First-principles data

SrMgPd, slab cut parallel to the (100) plane, thickness of about 8 Å, with substitution of the outermost Pd by Au; PBEsol (remark: doubtful); DOS near E_F (about ±0.2 eV): 0.523 states/eV per atom
Zr₄CuGa(101) surface (#124), 4.1 Å slab; r²SCAN; DOS near E_F (about ±0.2 eV): 1.147 states/eV per atom
La₃Pd₃Ge(010) surface (#44), 6.5 Å slab; r2SCAN+SOC; DOS near E_F (about ±0.2 eV): 0.644 states/eV per atom
Fe7GaAl4 (P-3m1), (10-10) surface, 3.5 Å film; mBEEF; DOS near E_F (about ±0.2 eV): 0.582 states/eV per atom; spin polarization near E_F: -23.93 %; largest on-site spin moment: 2.768 μ_B
MoNiSi(100) surface (#62), 8.9 Å slab; PBEsol; DOS near E_F (about ±0.2 eV): 0.616 states/eV per atom
ScHfAu₄(010) surface (#12), 7.0 Å slab; r2SCAN+SOC; DOS near E_F (about ±0.2 eV): 0.557 states/eV per atom
Pd5Au (C2/m), (100) surface, 11.3 Å film; r2SCAN+SOC; DOS near E_F (about ±0.2 eV): 1.775 states/eV per atom
Mg3Ir2PdIn3, (10-10) film, about 13 Å thick (on the ordered crystal's own axes); SOGGA; DOS near E_F (about ±0.2 eV): 0.428 states/eV per atom
Ni₂AuInSb(112̄0) surface (#156), 4.2 Å slab; HSE06 (remark: doubtful); DOS near E_F (about ±0.2 eV): 0.513 states/eV per atom
LaRu₂SiAs(100) surface (#107), 10.5 Å slab; SG4; DOS near E_F (about ±0.2 eV): 0.561 states/eV per atom
Ti4InGeN2 (P-6m2); LDA; DOS near E_F (about ±0.2 eV): 0.548 states/eV per atom
MnAg₃Se₄(100) surface (#121), 8.8 Å slab; r2SCAN+rVV10; DOS near E_F (about ±0.2 eV): 0.394 states/eV per atom; spin polarization near E_F: 60.32 %; largest on-site spin moment: 3.660 μ_B
Ag₇Cu₂(101̄0) surface (#164), 9.8 Å slab; r²SCAN; DOS near E_F (about ±0.2 eV): 0.259 states/eV per atom
TaTi₂C₃ (#164); OFR2; DOS near E_F (about ±0.2 eV): 0.258 states/eV per atom
TaNb2Ge2 (P4/mbm), (100) surface, 6.8 Å film; PBEsol; DOS near E_F (about ±0.2 eV): 0.971 states/eV per atom
ErTl (#221); HISS; DOS near E_F (about ±0.2 eV): 0.475 states/eV per atom; spin polarization near E_F: 3.83 %; largest on-site spin moment: 3.134 μ_B
PdIn₂(111) surface (#225), 14.7 Å slab; TM; DOS near E_F (about ±0.2 eV): 0.387 states/eV per atom
ZrCuGeAs(100) surface (#129), 5.5 Å slab; optPBE-vdW; DOS near E_F (about ±0.2 eV): 0.743 states/eV per atom
Sr₄Mg₃, slab cut parallel to the (110) plane, around 9 Å in thickness; SG4; DOS near E_F (about ±0.2 eV): 0.909 states/eV per atom
BaCu₂Al(101̄0) surface (#194), 11.1 Å slab; optPBE-vdW (remark: doubtful); DOS near E_F (about ±0.2 eV): 0.496 states/eV per atom
Sc₂O(112̄0) surface (#164), 8.0 Å slab; r²SCAN; DOS near E_F (about ±0.2 eV): 0.958 states/eV per atom
Pd₆AuIn₈(0001) surface (#148), 11.0 Å slab; r2SCAN+SOC (remark: doubtful); DOS near E_F (about ±0.2 eV): 0.351 states/eV per atom
La₂Au₂Ga(100) surface (#127), 15.7 Å slab; TASK; DOS near E_F (about ±0.2 eV): 0.679 states/eV per atom
La₆PS₅(010) surface (#12), 6.2 Å slab; PBEsol (remark: doubtful); DOS near E_F (about ±0.2 eV): 0.382 states/eV per atom